{"compound": "InYI6", "system": "nanosheet", "method": "DFT (PBEsol)", "E_vac − E_CBM [eV]": 4.63}
{"compound": "Nb4Rh", "space_group": "R-3m", "method": "HSE12", "DOS within ~0.4 eV of E_F [states/eV per atom]": 0.562}
{"compound": "PtPd5Yb2", "space_group": "I4/mmm", "method": "DFT (PBEsol)", "incompressibility [GPa]": 148}
{"compound": "PtLa2Se", "space_group": "R-3m", "system": "(11-20) slab, 12.4 Å film", "method": "PET-OMAD-S (machine-learned potential)", "surface energy per unit area [J m-2]": 0.85}